Compound, Space group, System, Theory, Result, expt.
trigonal GaYN2, P-3m1, -, SCAN+rVV10, calculated smallest direct gap 2.343 eV, -
triclinic C32H30O8S2, P-1, -, rVV10, calculated smallest direct gap 0.723 eV, -
monoclinic C14H8Se2, P2_1/c, under biaxial strain of +1% in the (100) plane, GW (G0W0@r2SCAN), calculated smallest direct gap 4.205 eV, -
triclinic C7H5Br2NO2, P-1, +2% axial strain along [010] at fixed cross-section, rVV10, calculated smallest direct gap 2.671 eV, -
InSc2Al4N7, R3m, -, evGW0@r2SCAN, calculated smallest direct gap 2.800 eV, -
tetragonal SrSc2ZrO6, P4/mmm, -, TM, calculated smallest direct gap 1.391 eV, -
CdSiP2 chalcopyrite, -, "+1.5% equibiaxial strain in (001), other strain components zero", HSE06, "calculated smallest direct gap 2.003 eV; hole mass (harmonic mean over directions) 0.290 m_e; energy relative to the unstrained cell 5.405 meV/atom; mean in-plane stress, positive in tension 2.629 GPa", "unstrained CdSiP2 (chalcopyrite, I-42d): smallest direct gap 2.75 eV (300 K, A, B, C transitions unresolved, electroreflectance), hole mass 0.7 m_e"
tetragonal SnTiO3, I4/m, -, HSE06, calculated smallest direct gap 2.237 eV, -